compound	space group	method	average volume per atom [Å³/atom]
monoclinic LaSe2 (lanthanum diselenide)	P2_1/c	HSE06 hybrid DFT	26.0
trigonal Li2SrO2	P-3m1	MACE-MPA-0 (machine-learned potential)	12.3
tetragonal ordered PtPdSi0.5Ge0.5	P4mm	PET-OMat-S (machine-learned potential)	15.8
tetragonal ordered AuBr0.5I0.5	P4_2cm	PET-OMat-S+D3(BJ) (machine-learned potential)	29.1
tetragonal BaSr4Au2O8	I4/mmm	DFT (PBEsol)	15.3
monoclinic Ti7Fe4Co2	C2/m	SevenNet-0 (machine-learned potential)	13.4
monoclinic ordered CsK0.5Rb0.5Te0.5Se2.5	Cm	PET-OMAD-S (machine-learned potential)	34.0
monoclinic MoVS3Se	Cm	rVV10	18.9